DFT results

r2SCAN+D3(BJ)-ATM predicts that a S substitutional on N (S<sub>N</sub>) in orthorhombic Na<sub>5</sub>MoNO<sub>4</sub> in Cmcm (site fraction 1/4) has a theoretical gap between filled and empty levels of 0.841 eV.
DFT-r2SCAN gives a neutral O vacancy (V<sub>O</sub>) (site 1 of 4) in monoclinic TiRu<sub>3</sub>O<sub>8</sub> (titanium ruthenium oxide) in P2/m (48-atom supercell) a density of states within about 0.4 eV of the Fermi level of 0.565 states/eV per atom.
r2SCAN+D3(BJ)-ATM predicts that a neutral In-on-Ga antisite defect (In<sub>Ga</sub>) (site 3 of 5) in trigonal ordered In<sub>0.25</sub>Ga<sub>0.625</sub>Al<sub>0.125</sub>P in P3m1 (48-atom supercell) has a theoretical widest gap near the Fermi level of 1.107 eV and a theoretical gap between filled and empty levels of 1.107 eV.
DFT-r2SCAN predicts that tetragonal GdPtSi (gadolinium platinum silicide) in I4<sub>1</sub>md has a density of states within about 0.2 eV of the Fermi level of 0.546 states/eV per atom, a spin polarisation near the Fermi level of 4.67 % and a largest spin moment on one atom of 6.836 μB.